With r²SCAN, we obtain for Y3ScSi3 (space group Pnma) (remark: the magnetic order is undecided) a net magnetic moment μ of 0.18 μB/atom.
With HSE, we obtain for Cu2TaIr3S8 (space group I-42m) a net magnetic moment μ of 0.00 μB/atom.
Calculations on Hf2TeBr2 (space group P63/mmc) with r²SCAN yield a net magnetic moment μ of 0.00 μB/atom.
With r²SCAN, we obtain for W2RuC (space group P-3m1) a net magnetic moment μ of 0.00 μB/atom.
With r²SCAN, we obtain for TlF2 (space group R-3m) a net magnetic moment μ of 0.00 μB/atom.
With r²SCAN+D4, we obtain for bismuth zinc titanate (space group P3) a net magnetic moment μ of 0.00 μB/atom.
With r²SCAN, we obtain for cobalt monosilicide (space group C2/m) a net magnetic moment μ of 0.00 μB/atom.
Calculations on RhZrTe4 (space group C2/m) with r²SCAN+rVV10 yield a net magnetic moment μ of 0.00 μB/atom.